Simulation summary

## tetragonal indium silver antimonide InAg<sub>2</sub>Sb (P4/mmm)
DFT-r2SCAN results
V/N: 23.7 A^3/atom

## CdPbF6 (R-3)
DFT-r2SCAN results
remark: doubtful: the cell is unstable against strain in DFT
c<sub>13</sub>: 40.81 GPa
c<sub>33</sub>: 122.9 GPa

## CrSi (P213), +3% biaxial strain in the (111) plane
DFT-PBEsol results
calculated energy band gap: 0.00 eV
experiment: unstrained CrSi (P213): band gap 0 eV (metallic, no gap)

## trigonal cobalt nickel silicide Co<sub>2</sub>NiSi<sub>2</sub> (P3m1), in the unit cell of Pd<sub>2</sub>NiSi<sub>2</sub>
DFT-PBEsol results
density of states N(E) averaged over approximately E<sub>F</sub> ± 0.2 eV: 1.034 states/eV per atom
spin polarisation in the vicinity of the Fermi level: -37.00 %
maximum spin magnetic moment on a single atom: 1.849 μB

## hexagonal MnCN<sub>2</sub> (manganese(II) carbodiimide) (P6<sub>3</sub>/mmc), in the unit cell of CoCN<sub>2</sub>
DFT (LDA) results
total magnetic moment per atom: 0.50 μ_B/atom

## tetragonal V-Nb-W-Ru compound VNbWRu<sub>3</sub> (P4mm), biaxial ε<sub>∥</sub> = -1.6%, (001) plane
DFT-PBEsol results
calculated energy band gap: 0.00 eV

## rhombohedral lanthanum titanium oxide La<sub>4</sub>Ti<sub>3</sub>O<sub>12</sub> (R-3), biaxial ε<sub>∥</sub> = -2%, (11-20) plane
DFT-PBEsol results
hole effective mass m<sub>h</sub>* harmonically averaged over directions: 1.120 m0
energy relative to the unstrained structure: 9.801 meV atom⁻¹
⟨σ<sub>∥</sub>⟩ (tension positive): -6.440 GPa

## orthorhombic CrSe (chromium monoselenide) (Cmcm)
DFT-HSE06 results
total magnetic moment per atom: 2.00 μ_B/atom

## AgGaTe2 (I-42d)
DFT (LDA) results
remark: doubtful: the gap is so narrow that the bands may be inverted
hole effective mass m<sub>h</sub>* harmonically averaged over directions: 0.069 m0

## Hg3GeO4 (P1), -0.75% biaxial strain in the (100) plane
DFT (LDA) results
hole effective mass m<sub>h</sub>* harmonically averaged over directions: 1.187 m0

## monoclinic Co-Cu compound Co<sub>5</sub>Cu (P2/m)
TPSS results
total magnetic moment per atom: 1.37 μ_B/atom

## tetragonal Rh-Ni compound RhNi<sub>4</sub> (I4/mmm), biaxial ε<sub>∥</sub> = +2%, (001) plane
DFT-PBEsol results
V/N: 11.3 A^3/atom

## monoclinic ordered Si<sub>0.5</sub>Ge<sub>0.5</sub>S<sub>2</sub> (C2)
MACE-MPA-0 (machine-learned potential) results
VRH shear modulus G: 15.46 GPa
VRH Young's modulus: 37.83 GPa
Γ-point frequency of the computational cell's topmost phonon branch: 485.3 cm^-1
relative energy E<sub>rel</sub> (reference: I-4 ordering): 3.166 meV atom⁻¹
polycrystalline Poisson's ratio ν (Hill average): 0.223
longitudinal sound speed in the polycrystalline material: 4.085 km/s

## HfMo3N4 (C2/m)
MS2 results
calculated energy band gap: 0.00 eV

## monoclinic Cs<sub>4</sub>BiSbO<sub>5</sub> (Cm)
v2-sregTM results
energy at which optical absorption first reaches 10 per micrometre: 2.926 eV
optical reflectivity at a wavelength of 589 nm: 12.24 %
index of refraction n for 589 nm light: 2.076
optical extinction coefficient at a wavelength of 589 nm: 0.000
index of refraction n for 193 nm light: 1.942
optical extinction coefficient at a wavelength of 193 nm: 0.753

## cubic ordered FeAl<sub>1.5</sub>Ga<sub>0.5</sub> (Fd-3m)
DFT-PBEsol results
lowest zone-center optical phonon frequency (negative if imaginary): 121.2 cm^-1

## trigonal Ti-Cu-Al compound Ti<sub>5</sub>Cu<sub>3</sub>Al<sub>2</sub> (P3m1)
DFT-HSE06 results
calculated energy band gap: 0.00 eV

## monoclinic PbMgAsO<sub>4</sub>F (C2/c), in the unit cell of CaMgAsO<sub>4</sub>F
DFT-HSE06 results
electron effective mass m*: 0.94 m0

## rhombohedral AsAt<sub>3</sub> (R-3)
DFT-PBEsol results
calculated minimum direct energy gap: 1.457 eV

## Co3Zn4 (R-3m)
DFT (LDA) results
remark: doubtful: the cells may differ in a second way, such as a distortion that only some of them made, so their differences needn't come from the stated change
density of states N(E) averaged over approximately E<sub>F</sub> ± 0.2 eV: 1.122 states/eV per atom

## hexagonal Na<sub>2</sub>Cd<sub>2</sub>GeSn (P-6m2)
DFT-r2SCAN results
formation energy per atom: -0.11 eV atom⁻¹

## trigonal Sn<sub>4</sub>CGe<sub>3</sub> (P3m1)
SevenNet-l3i5 (machine-learned potential) results
c<sub>44</sub>: 13.71 GPa
polycrystalline Poisson's ratio ν (Hill average): 0.370
theoretical Vickers hardness (H<sub>v</sub>, empirical model): 2.310 GPa
longitudinal sound speed in the polycrystalline material: 3.628 km/s
transverse acoustic velocity v<sub>T</sub> in polycrystalline form: 1.648 km/s
Debye temperature derived from elastic moduli: 186.8 K

## orthorhombic Ti<sub>3</sub>Pd<sub>2</sub>PtGe<sub>2</sub>Si (Amm2), uniaxial strain ε = +3% along [001]
PET-OMat-S (machine-learned potential) results
V/N: 15.7 A^3/atom

## monoclinic barium bismuth tantalum oxide Ba<sub>2</sub>BiTaO<sub>6</sub> (C2/m), uniaxial strain ε = -0.75% along [001]
TASK results
median optical excitation energy: 8.317 eV